DFT results

reaction H2O* + O* → 2 OH* on Ir(211) precovered with 9.1 O per nm², surface cell area 1.09 nm² | rev-vdW-DF2 (remark: not checked against measurements; the layer rearranges into a higher form than its reference, and a lower one may exist; the layer has a lower arrangement that the search missed; the search may have missed a lower arrangement of the layer) | reaction energy with each species adsorbed separately 0.07 eV
dissociation of adsorbed SiH3Cl into SiH2Cl* and H* on Si-terminated NbSi2(10-12) bearing 7.8 CH3 per nm², surface cell area 1.53 nm² | RPBE//rev-vdW-DF2 (remark: the surface itself rearranges; the layer rearranges into a higher form than its reference, and a lower one may exist; may include a further rebuilding of the surface) | E_a,rev (from separately adsorbed products) 0.55 eV | change in apparent activation energy relative to the clean surface, both measured from the gas phase 0.89 eV
hydroxyl-covered monoclinic HfO2(-111) with OH densities of 2.3 nm⁻² (terminal) and 2.3 nm⁻² (bridging), Cl atom (bonded to In) of intact adsorbed InCl3, at a coverage of 0.76/nm² | r²SCAN ΔSCF on r²SCAN+rVV10 geometries (remark: its lab check passed, but had no case like this) | E_B(Cl 2p3/2) (adsorbate-free surface E_vac = 0, calibrated to one experimental line) 203.42 eV
the reaction HfNBr3* + H* → HfNBr2* + HBr* on Hf/N-terminated HfN(100) | RPBE//rev-vdW-DF2 (remark: freeing the products takes more than this barrier; a much lower path may exist; the path's real top is probably higher; only an estimate, as no saddle converged; a reactant or product has no intact minimum) | ΔE‡ from the separately adsorbed reactants 2.81 eV
GaF3(01-12) + 1 GaF3 unit, ligand transfer F* + HCl → Cl* + HF, which hands Cl to the added Ga atom (originally bonded to 6 F), 2.01 nm² surface cell | HSE06-D3(BJ)//r²SCAN+rVV10 (remark: r2SCAN+rVV10 missed its lab check on barriers; a barrierless path may exist; a surface atom is also pulled from its site; the product has a lower form; the saddle may be that of another motion) | E_a,overall (largest rise from any state to a later one, incl. desorption) 1.26 eV
F-covered bixbyite Y2O3(111) with 3.1 F atoms per nm², reaction Y(OCH3)* + F* + Si(CH3)3(OCH3)(g) → Y(OCH3)2* + SiF(CH3)3(g) at a top Y atom (originally bonded to 3 O and 3 F), 1.94 nm² surface cell | RPBE//r²SCAN+rVV10 (remark: not checked against measurements) | ΔE_uptake of the ligand 0.18 eV
amorphous Si3N4 surface terminated with 4.3 NH2 and 4.3 NH groups per nm², band of the rock of CH3 bonded to N (mixed with the antisymmetric deformation of CH3 bonded to N; the highest in wavenumber of 4 such; 2 modes per cell) at the reacting site after the step N-H* + Hf(NMe2)4 → N-Hf(NMe2)3* + HNMe2, cell area 1.2 nm² | PBEsol (remark: such values missed their lab check in r2SCAN+rVV10; one small patch, and a learned potential made the glass; the product may have lower forms) | intensity-weighted band centre (harmonic) 1227 cm⁻¹
Cu in Fm-3m, cleavage through a sheet of Mn on Cu sites in the (111) plane, 18.09 Mn per nm² or 1 per primitive cell of the plane, neutral cell, cut between atomic planes 2.06 Å apart | PBEsol on rescaled r²SCAN geometries (remark: not checked against measurements) | relaxed cleavage energy (sum over both faces) 4.17 J m⁻²
niobium (110) surface, bare before adsorption, with 6.5 × 10¹⁴ F atoms/cm² adsorbed, reaction HF(g) → F(surface) + 1/2 H2(g), 0.92 nm² surface cell | r²SCAN+rVV10 (remark: this method missed its lab check) | mean reaction energy between zero coverage and this coverage -2.36 eV
Ti segregated to the coincidence interface between Rh(111) and TiN(001), solute coverage 1 atom per 1.00 nm², 16:11 coincidence cell, 4.3° rotation, TiN strained 2.4% and -0.8% | PBEsol (remark: the same calculation in r2SCAN missed its lab check; an idealized interface, with no sites tried inside the TiN) | Rice-Wang strengthening energy per solute atom (positive = strengthening, negative = embrittling), solute remaining on the Rh surface -0.17 eV
titanium disilicide in Cmcm, Ca in solid solution, chemical potentials bounded by the elemental phases or spontaneous vacancy formation, competing compounds not considered | optB86b-vdW on r²SCAN geometries (remark: the same calculation in r2SCAN missed its lab check) | activation energy for Si-vacancy-mediated diffusion at equilibrium under Ti-rich conditions, referenced to the most stable site 0.37 eV | Q (V_Si mechanism, equilibrium, Si-rich, from the most stable site) 3.17 eV
ZnF2(110) + 1 ZnF2 unit, reaction Zn(OCH3)* + F* + CH3OH(g) → Zn(OCH3)2* + HF(g) at the added Zn atom (originally bonded to 5 F), 1.65 nm² surface cell | ωB97M-V//r²SCAN+rVV10 (remark: not checked against measurements) | ΔE_uptake of the ligand 0.17 eV
clean MgO(100) slab, C atom (bonded to 3 H and C; one of 8 alike) of intact adsorbed Ti(OiPr)4, at a coverage of 0.57/nm² | HSE06 ΔSCF on r²SCAN+rVV10 geometries (remark: its lab check passed, but had no case like this) | E_B(C 1s) (adsorbate-free surface E_vac = 0, calibrated to one experimental line) 289.43 eV
tungstenite (tungsten disulfide) in P6_3/mmc, N(S), C_3v-symmetric center with charge -1, 2H host at measured lattice parameters | HSE06 | average N–W bond length over 3 bonds to the defect N 2.016 Å
molybdenum phosphide in P-6m2, suspended (0001)-oriented film, 3.02 nm in thickness,, 19-atomic-layer slab, Mo termination on both surfaces, ordered H overlayer adsorbed on the upper one at a coverage of 5.5 atoms/nm² | RPBE on rescaled r²SCAN geometries | Fermi-level DOS normalized per conductor atom 0.555 states/(eV atom)
Si dangling bond with mixed back-bonding (two O, one Si) near SiO2-covered Si(111), 1.4 Å into the amorphous SiO2 from interface 1, total charge 0, reaction: Si• + H2O → Si-OH + H | r²SCAN+rVV10 (remark: one path at one site in one model; the bonds that change differ from those named; the released atom ends up bonded, not free; an end point may not be fully relaxed; only one step of a longer route, starting from an intermediate; not checked against measurements) | reverse barrier 0.67 eV
short-circuited Mo(110)/ZrO2(001)/Mo(110) capacitor with a polar Pca2_1 film, 8 cation planes thick, bcc Mo strained to fit the film, abrupt single-domain model, polarization counted from cubic fluorite, with 1/2 O added for each outermost cation at its top interface, polarized toward the top interface | PBEsol with a finer k-mesh on r²SCAN+rVV10 geometries (remark: not checked against measurements; includes any change in the interface's reconstruction) | relative formation energy ΔE_f (stoichiometric interface as zero, O2 reservoir at 0 K, uncorrected) -4.18 eV per O added
alpha-alumina, Ca(Al), charge +1, spin 1, about C1 symmetry, nucleus: Al with 6 O at 1.80 to 2.12 Å, 2.12 Å from the atom with the most spin | PBEsol on HSE06 geometries (remark: the isotropic part lacks core polarization) | ²⁷Al isotropic hyperfine coupling constant -7.35 MHz | b(²⁷Al) = (A_∥ − A_iso)/2 0.10 MHz
C on Si's site with added H near the interface of nitrided SiO2 on 4H-SiC(11-20), d = 6.8 Å into 4H-SiC from interface 1 | HISS (remark: one site in one model; not checked against measurements) | E_b vs. free H atom (E_F = E_c of 4H-SiC, > 0 if bound) 2.20 eV
O-deficient site (V_O) with added N close to the a-SiO2/a-InGaZnO4 interface, 2.2 Å into the a-InGaZnO4 from interface 1 | HSE06 (remark: one site in one model; a metastable level; the glass itself may hold the carrier; the passivant doesn't stay bonded at the defect; the defect moves or rebonds away from this site; a nearby site is lower; a lower state of another sort isn't counted; includes a wider rearrangement of the stack; an unsure charge correction; this method missed its lab check) | +5/+4 trap level above the valence band edge of amorphous InGaZnO4 1.96 eV
reaction Co(Me-amd)2(g) + 5/4 SiH4(g) → Co(s) + 5/4 [CH3][N]1[SiH]2[N]([CH3])[C]12[CH3](g) + 3/2 CH2NH(g) + 3/2 CH4(g), Me-amd: N,N'-dimethylacetamidinate | RPBE//rev-vdW-DF2 (remark: this method missed its lab check, putting depositions too far uphill) | ZPE-uncorrected reaction energy (electronic energies only) -0.69 eV | reaction free energy ΔG(T = 200 °C, p_i = 1 bar for each gas) -2.04 eV | reaction free energy ΔG(T = 300 °C, p_i = 1 bar for each gas) -2.34 eV | reaction free energy ΔG(T = 400 °C, p_i = 1 bar for each gas) -2.63 eV
RuTi in Pm-3m, Ni(Ru) | PBEsol on r²SCAN geometries (remark: not checked against measurements) | defect formation energy of dissolved Ni, chemical potentials fixed by bulk Ni and bulk Ru 1.06 eV
SiH3I(ads) → SiH3(ads) + I(ads) on NiSi(010) (Ni/Si termination, b < a < c) | rev-vdW-DF2 (remark: not checked against measurements; a pose with a barely broken bond is lower) | reaction energy with each species adsorbed separately -0.63 eV
TiN(001)/a-HfO2/a-SiO2/TiN(001) with 1.7 nm⁻² of excess O, Cl on O's site (2.4 Å into the amorphous HfO2 from the electrode's outer plane; nearest its centre are Cl at 0.0 Å, Hf at 2.4 Å and Hf at 2.5 Å) in a stack | PBEsol on r²SCAN geometries (remark: atoms' shifts narrowly missed their lab check; one small model of the interface; the stack has a lower, rebuilt form; includes a wider rearrangement of the stack) | defect-induced N 1s core-level binding-energy shift without final-state effects, for an individual atom 3.3 Å from the defect centre 0.08 eV | defect-induced O 1s core-level binding-energy shift without final-state effects, for an individual atom 3.4 Å from the defect centre 0.01 eV | defect-induced Ti 2p core-level binding-energy shift without final-state effects, for an individual atom 3.5 Å from the defect centre -0.02 eV | defect-induced Ti 2p core-level binding-energy shift without final-state effects, for an individual atom 3.6 Å from the defect centre 0.05 eV